(100)-oriented Si slab with a 2×1 reconstruction and every dimer atom singly terminated by H, one impact of a neutral 15 eV Ar atom, incident along the normal, on a line that passes 1.92 Å from Si 1.2 Å below the top and 0.14 Å from Si 2.5 Å below the top, slab at 0 K, depths below the host's highest atom, negative above it by r²SCAN molecular dynamics (remark: one trajectory, not a mean) => projectile's kinetic energy 1.3 fs into the simulation 15.01 eV, projectile's kinetic energy 8.9 fs into the simulation 14.97 eV, projectile's kinetic energy 16.6 fs into the simulation 14.81 eV, projectile's kinetic energy 24.3 fs into the simulation 14.19 eV, projectile's kinetic energy 32.4 fs into the simulation 12.03 eV, projectile's kinetic energy 41.7 fs into the simulation 6.81 eV
hydroxylated monoclinic HfO2(-111), with 2.3 terminal OH and 2.3 bridging OH per nm², after adding 3.1 HF per nm², one impact of a neutral 25 eV Ar atom, incident along the normal, on a line that passes 0.31 Å from Hf 2.1 Å below the top and 1.68 Å from O 1.6 Å below the top, slab at 0 K, depths below the host's highest atom, negative above it by r²SCAN molecular dynamics (remark: one trajectory, not a mean) => projectile's kinetic energy 39.6 fs into the simulation 10.22 eV, projectile's kinetic energy 48.6 fs into the simulation 11.71 eV, projectile's kinetic energy 57.6 fs into the simulation 11.81 eV, projectile's kinetic energy 66.6 fs into the simulation 11.82 eV, projectile's kinetic energy 75.6 fs into the simulation 11.85 eV, projectile's kinetic energy 84.6 fs into the simulation 11.87 eV
(0001) surface of β-Si3N4 bearing 6.0 F and 6.0 NH per nm², one impact of a neutral 50 eV Ar atom, incident along the normal, aimed at a point 0.1 Å from the highest Si atom, on a line that passes 0.93 Å from F 1.1 Å above the top and 0.10 Å from Si 0.1 Å below the top, slab at 0 K, depths below the host's highest atom, negative above it by r²SCAN molecular dynamics (remark: one trajectory, not a mean) => projectile's kinetic energy 0.8 fs into the simulation 50.01 eV, projectile's kinetic energy 5 fs into the simulation 49.87 eV, projectile's kinetic energy 9.2 fs into the simulation 48.28 eV, projectile's kinetic energy 13.6 fs into the simulation 39.57 eV, projectile's kinetic energy 18.7 fs into the simulation 26.55 eV, projectile's kinetic energy 25 fs into the simulation 11.52 eV
MoS2 (monolayer), one impact of a neutral 5 eV F atom, incident along the normal, aimed at a point 0.1 Å from the highest Mo atom, on a line that passes 1.77 Å from S at the top and 1.80 Å from S at the top, slab at 0 K, depths below the host's highest atom, negative above it by r²SCAN molecular dynamics (remark: one trajectory, not a mean) => projectile's kinetic energy 106.8 fs into the simulation 0.32 eV, projectile's kinetic energy 251.5 fs into the simulation 0.09 eV, projectile's kinetic energy 390.4 fs into the simulation 0.48 eV, projectile's kinetic energy 517.7 fs into the simulation 0.80 eV, projectile's kinetic energy 661.4 fs into the simulation 0.25 eV